Computed values

When Ru (P63/mmc) is calculated with r²SCAN, the imaginary part of the interband dielectric function at 3 eV is 28 and the imaginary part of the interband dielectric function at 5 eV is 5.9.
When Sr3Ga3Ge2TaO14 (P321) is calculated with r²SCAN, the Ga 4s PDOS per atom integrated over occupied states is 0.5, the Ga 4s-band center vs. VBM (occupied states) is -5.36 eV, the Ga 4p PDOS per atom integrated over occupied states is 0.7, the Ga 4p-band center vs. VBM (occupied states) is -3.16 eV, the Ge 4s PDOS per atom integrated over occupied states is 0.6 and the Ge 4s-band center vs. VBM (occupied states) is -6.55 eV.
When K3B5O10H2 (Fdd2) is calculated with r²SCAN shifted to the HSE06 gap, the refractive index na at 589 nm is 1.48, the RI at 589 nm (along b) is 1.53 and the c-axis refractive index at 589 nm is 1.52.
We ran r²SCAN on La3Zn4Ga4 (Immm) and found that its formation energy from the elements is -0.60 eV per atom.
We ran r²SCAN+rVV10 on K2Rb2OI2 (I4/mmm) and found that its effective hole mass parallel to the ab plane is 1.5 m_e.
We ran r²SCAN on potassium dinitramide (KN3O4) (P2_1/c) and found that its average Bader charge of K is 0.90 e, its average Bader charge of N is 0.40 e and its average Bader charge of O is -0.53 e.
When NaCuHfS3 (Cmcm) is calculated with r²SCAN, the EFG tensor eigenvalue Vzz for Na is 0.26 ×10²¹ V/m², the ηQ(Na) is 0.14, the Na NQCC (absolute value) is 0.661 MHz, the highest Na NQR frequency is 0.331 MHz, the EFG tensor eigenvalue Vzz for Cu is -0.64 ×10²¹ V/m² and the ηQ(Cu) is 0.21.
We ran r²SCAN on La2MgIn intermetallic (P4/mmm) and found that its free-carrier plasma frequency is 2.84 eV, its RMS Fermi velocity is 3.42 ×10⁵ m/s, its ρ·λ is 21.9 ×10⁻¹⁶ Ω m², its min. plasma freq. is 2.72 eV, its maximum Drude plasma frequency is 3.06 eV and its figure of merit ρλ along the optimal transport axis is 19.9 ×10⁻¹⁶ Ω m².
When Cs2TlCoF6 (Immm) is calculated with r²SCAN+U, the EFG tensor eigenvalue Vzz for Co is 23.1 ×10²¹ V/m², the ηQ(Co) is 0.09, the Co NQCC (absolute value) is 234 MHz and the highest Co NQR frequency is 50.2 MHz.
When C18H16N2O2 (Pnc2) is calculated with r²SCAN+rVV10, the C 2p PDOS per atom integrated over occupied states is 2.8, the C 2p-band center vs. VBM (occupied states) is -4.49 eV, the H 1s PDOS per atom integrated over occupied states is 0.7, the H 1s-band center vs. VBM (occupied states) is -4.99 eV, the O 2p PDOS per atom integrated over occupied states is 4.6 and the O 2p-band center vs. VBM (occupied states) is -2.95 eV.
We ran r²SCAN on AgAu2Zn2 intermetallic (P4/mbm) and found that its 4d-projected local density of states at the Fermi level per eV per silver atom is 0.032, its 5d-projected local density of states at the Fermi level per eV per gold atom is 0.052 and its 3d-projected local density of states at the Fermi level per eV per zinc atom is 0.005.
In experiments on YFeO3 (Pnma), the band gap is 2.58 eV (indirect, n-type). We ran HSE on yttrium orthoferrite (YFeO3) (C2/m) and found that its computed energy band gap is 3.16 eV.